[r²SCAN+U] HfTaVO6 (hafnium tantalum vanadium oxide) [P42nm, #102]: magnitude of the V spin magnetic moment with spin-orbit coupling = 1.55 μ_B
[r²SCAN+rVV10] KAgBiCl5 (potassium silver bismuth chloride) [C2/c, #15]: mean atomic volume = 29.5 Å³/atom
[r2SCAN] CoRuGaSi (cobalt ruthenium gallium silicide) [F-43m, #216]: formation enthalpy = -0.35 eV atom⁻¹
[r2SCAN] Sr2CuAu3Ga4 intermetallic [P-4m2, #115]: 450 nm reflectance = 65 %, 550 nm reflectance = 68 %, 633 nm reflectance = 69 %, 650 nm reflectance = 69 %
[r2SCAN] LaNi2Si (lanthanum nickel silicide) [R-3m, #166]: bulk modulus = 109 GPa
[r2SCAN] Pd5Pt2Zn2 intermetallic [Cc, #9]: N(E_F) including spin-orbit coupling = 0.92 per eV per atom
[r2SCAN] Rh3PdSb2 (rhodium palladium antimonide) [Pmc21, #26]: ⟨q_Bader⟩(Rh) = -0.36 e, ⟨q_Bader⟩(Pd) = -0.21 e, ⟨q_Bader⟩(Sb) = 0.64 e
[r²SCAN+U] Ca4MnO5 (calcium manganese oxide) [I4/m, #87]: single-crystal elastic constant C16 = -2.7 GPa
[r2SCAN] La3Pt7Si4 (lanthanum platinum silicide) [C2/m, #12]: Si 3p PDOS per atom integrated over occupied states = 2.8, centroid of the occupied Si 3p PDOS (E_F = 0) = -4.01 eV
[r²SCAN+rVV10 shifted to the HSE06 gap] C15H12O4 [P21, #4]: direct-transition absorption onset at α = 1 × 10⁴ cm⁻¹ = 2.78 eV, theoretical blueshift of the absorption onset from the bandgap = 0.00 eV, direct-transition absorption onset at α = 10 × 10⁴ cm⁻¹ = 2.89 eV, direct contribution to the absorption coefficient at 589 nm = 0.00 per μm, ideal solar conversion efficiency of a 0.5 micron thick PV cell without phonon-assisted absorption = 7.4 %
[r2SCAN] Ba7Sr2Ag2 intermetallic [Cm, #8]: ⟨q_Bader⟩(Ba) = 0.58 e, ⟨q_Bader⟩(Sr) = -0.30 e, ⟨q_Bader⟩(Ag) = -1.70 e
[HSE06] AlTaW2O8 (aluminum tantalum tungsten oxide) [P2/c, #13]: theoretical direct band gap = 1.34 eV